First-principles data

Compound  Space group  Case  Functional  Remark  Result
intermetallic U$_2$Co$_2$Al  P4/mbm, No. 127  manganese incorporated on the cobalt sublattice, on 1 of 12 sublattice sites  LDA  -  density of states within about 0.4 eV of the Fermi energy 1.952 states/eV per atom
intermetallic Co$_5$Pt$_2$Pd  Pmm2, No. 25  gallium incorporated on the platinum sublattice (next to 6 Co, 4 Pd and 2 Pt), on 1 of 8 sublattice sites  PBEsol  -  density of states within about 0.4 eV of the Fermi energy 1.101 states/eV per atom; spin polarization near the Fermi level -55.79 %; total spin magnetic moment of the cell 37.67 Bohr magnetons; maximum site-projected spin moment 1.791 Bohr magnetons
tantalum tungsten molybdenum silicide (TaWMoSi$_6$)  I4mm, No. 107  neutral tantalum antisite on the tungsten site, 36 atoms/cell  LDA  -  density of states within about 0.4 eV of the Fermi energy 0.221 states/eV per atom
Zr$_5$Si$_3$N  P6$_3$/mcm, No. 193  niobium incorporated on the zirconium sublattice (8-fold site), on 1 of 20 sublattice sites  PBEsol  -  density of states within about 0.4 eV of the Fermi energy 0.404 states/eV per atom
HfZr$_5$C$_4$N$_2$  C2/m, No. 12  -  r2SCAN  -  density of states within about 0.4 eV of the Fermi energy 0.175 states/eV per atom; Zr$_3$C$_2$N–Hf$_3$C$_2$N mixing energy (P$\bar{3}$m1 endmembers as reference) -0.446 meV per atom
intermetallic V$_8$Co  I4/mmm, No. 139  -  PBEsol  -  density of states within about 0.4 eV of the Fermi energy 1.166 states/eV per atom
ordered Ta$_{0.75}$Nb$_{0.25}$Mo  Im$\bar{3}$m, No. 229  -  HSE12+SOC  -  density of states within about 0.4 eV of the Fermi energy 0.599 states/eV per atom; Ta$_3$Mo$_5$–Ta$_3$Nb$_5$ mixing energy (Im$\bar{3}$m endmembers as reference) -46.14 meV per atom
famatinite-type Cu$_3$SbSe$_4$  -  iridium incorporated on the antimony sublattice, on 1 of 4 sublattice sites  vdW-DF-cx  -  density of states within about 0.4 eV of the Fermi energy 0.386 states/eV per atom
intermetallic Ni$_2$ZnAl$_2$  P$\bar{3}$m1, No. 164  neutral missing nickel atom, 30 atoms/cell  SCAN+rVV10  -  density of states within about 0.4 eV of the Fermi energy 0.404 states/eV per atom
hafnium zirconium antimonide (Hf$_2$Zr$_3$Sb$_3$)  P6$_3$/mcm, No. 193  neutral zirconium antisite on the hafnium site, 32 atoms/cell  HSE06  -  density of states within about 0.4 eV of the Fermi energy 0.691 states/eV per atom
platinum gallium silicide (PtGaSi)  P4/nmm, No. 129  neutral silicon antisite on the gallium site, 24 atoms/cell  PBEsol  -  density of states within about 0.4 eV of the Fermi energy 0.283 states/eV per atom
titanium disilicide  P3$_2$12, No. 153  calcium incorporated on the titanium sublattice, on 1 of 9 sublattice sites  PBEsol  -  density of states within about 0.4 eV of the Fermi energy 0.493 states/eV per atom
YMn2B2  I4/mmm  neutral Mn-on-Y antisite, 25-atom cell  HSE06  -  density of states within about 0.4 eV of the Fermi energy 0.270 states/eV per atom; spin polarization near the Fermi level -8.36 %; total spin magnetic moment of the cell 29.53 Bohr magnetons; maximum site-projected spin moment 4.572 Bohr magnetons
MgZrPtPd  F-43m  neutral Pt-on-Zr antisite, 32-atom cell  OFR2  -  density of states within about 0.4 eV of the Fermi energy 0.565 states/eV per atom
intermetallic CaRuPd$_2$Ga$_4$  R$\bar{3}$m, No. 166  neutral gallium antisite on the palladium site, 32 atoms/cell  r2SCAN  -  density of states within about 0.4 eV of the Fermi energy 0.344 states/eV per atom
tetrapalladium sulfide  P$\bar{4}$2$_1$c, No. 114  -  r2SCAN  -  density of states within about 0.4 eV of the Fermi energy 0.570 states/eV per atom; G$_H$ 40.13 GPa; Young's modulus (Voigt–Reuss–Hill average) 111.0 GPa; elastic stiffness constant C$_{11}$ 230.2 GPa; elastic stiffness constant C$_{12}$ 119.6 GPa; elastic stiffness constant C$_{13}$ 130.1 GPa
ordered Zr$_{0.625}$Ti$_{0.375}$N  P2/m, No. 10  neutral zirconium antisite on the titanium site (site 2 of 3), 32 atoms/cell  PBEsol  -  density of states within about 0.4 eV of the Fermi energy 0.358 states/eV per atom
LaRh6Sn4  P-6m2  -  optB88-vdW  -  density of states within about 0.4 eV of the Fermi energy 0.497 states/eV per atom
yttrium hafnium zirconium nitride (Y$_2$HfZrN$_4$)  P2/m, No. 10  neutral missing yttrium atom (site 1 of 2), 64 atoms/cell  HSE06  doubtful  density of states within about 0.4 eV of the Fermi energy 0.165 states/eV per atom
Y$_2$Sc$_4$Ge$_3$O$_2$  I4/mmm, No. 139  neutral missing yttrium atom, 33 atoms/cell  LDA  -  density of states within about 0.4 eV of the Fermi energy 0.428 states/eV per atom
PuPt5  Cm  Au substituting for Pt (site 3 of 3), 1 in 30  PBEsol  -  density of states within about 0.4 eV of the Fermi energy 1.694 states/eV per atom; total spin magnetic moment of the cell 0.063 Bohr magnetons; maximum site-projected spin moment 4.439 Bohr magnetons
hafnium iridium aluminum silicide (Hf$_3$IrAl$_3$Si$_2$)  P31m, No. 157  antimony incorporated on the silicon sublattice, on 1 of 6 sublattice sites  HSE12s  -  density of states within about 0.4 eV of the Fermi energy 0.526 states/eV per atom
titanium tungsten niobium carbide (Ti$_2$WNb$_2$C$_5$)  R3m, No. 160  neutral missing carbon atom (next to 3 Nb and 3 Ti), 40 atoms/cell  r2SCAN  -  density of states within about 0.4 eV of the Fermi energy 0.294 states/eV per atom
ZrVNb6  Amm2  -  r2SCAN  -  density of states within about 0.4 eV of the Fermi energy 1.439 states/eV per atom